{"compound": "Be3Fe2Zr3O12", "space_group": "Ia-3d", "method": "r2SCAN+U", "density [g/cm³]": 5.23, "energy above competing phases [meV/atom]": 79}
{"compound": "lead iron tantalate (Pb2FeTaO6)", "space_group": "R3", "method": "r²SCAN", "energy of formation [eV per atom]": -2.02}
{"compound": "Mn4Ni3CuAs4", "space_group": "P-43m", "system": "transition: Curie", "method": "PBE force theorem", "Curie-Weiss temperature by the force theorem [K]": 772, "magnon bandwidth by the force theorem [meV]": 113, "spin-wave stiffness by the force theorem [meV Å²]": 331}
{"compound": "CuSi4P3", "space_group": "Pmm2", "method": "HSE", "calculated band gap [eV]": 0.22}
{"compound": "Bi2ZnTe4", "space_group": "P3m1", "method": "r2SCAN+rVV10", "volume [Å³ per atom]": 33.2}
{"compound": "KLaHf2S6", "space_group": "Cm", "method": "r²SCAN", "net moment [μB per atom]": 0.00}
{"compound": "Na2W4O13", "space_group": "P-1", "method": "r2SCAN+rVV10", "volume [Å³ per atom]": 13.5}
{"compound": "Ba2H3PO3(HPO3)2", "space_group": "P1", "method": "HSE", "calculated band gap [eV]": 7.55}
{"compound": "CsPS3", "space_group": "R3", "method": "r2SCAN+rVV10", "energy of formation [eV per atom]": -0.79}
{"compound": "Ca3BiI3", "space_group": "Pm-3m", "method": "DD-r2SCANH with spin-orbit coupling", "calculated band gap [eV]": 1.98}
{"compound": "Cs2Fe4O9", "space_group": "P-3m1", "method": "r2SCAN+U", "energy of formation [eV per atom]": -1.27}
{"compound": "Cd2GeSe4", "space_group": "I-4", "method": "GW (G₀W₀@r2SCAN)", "calculated band gap [eV]": 2.17}
{"compound": "Sr2Ni3Sn3O12", "space_group": "C2", "method": "r²SCAN", "net moment [μB per atom]": 0.00}
{"compound": "Rb3AsF6", "space_group": "C2/m", "method": "r²SCAN", "volume [Å³ per atom]": 20.1}
{"compound": "Rb3K2I5", "space_group": "C2/m", "method": "r²SCAN", "volume [Å³ per atom]": 54.1}
{"compound": "Mn9O8Cl2", "space_group": "C2/m", "method": "r2SCAN+U", "volume [Å³ per atom]": 12.7}
{"compound": "Li3AsF6", "space_group": "C2/m", "method": "r²SCAN", "calculated least direct gap [eV]": 5.85}
{"compound": "nickel diphosphide (NiP2)", "space_group": "Pnnm", "method": "r²SCAN", "density [g/cm³]": 4.87, "energy above competing phases [meV/atom]": -57, "cohesive energy [eV/atom]": 4.24, "states at Fermi level [per eV per atom]": 0.19, "measured": "NiP2 (C2/c): density = 4.62 g/cm³"}
{"compound": "Mn3Fe2Se6", "space_group": "P31m", "method": "r²SCAN", "energy of formation [eV per atom]": -0.63}
{"compound": "Cs2ThF6", "space_group": "P-3", "method": "HSE", "calculated band gap [eV]": 8.35}
{"compound": "Ti4FeSi3", "space_group": "I4/mcm", "method": "r²SCAN", "volume [Å³ per atom]": 14.3}
{"compound": "Ac4C2Cl5", "space_group": "C2/m", "method": "r²SCAN", "net moment [μB per atom]": 0.00}
{"compound": "LiGdTe2", "space_group": "R-3m", "method": "r²SCAN", "density [g/cm³]": 5.90, "energy above competing phases [meV/atom]": -25, "cohesive energy [eV/atom]": 4.04}
{"compound": "Rb2KP", "space_group": "P6_3/mmc", "method": "HSE", "calculated band gap [eV]": 0.60}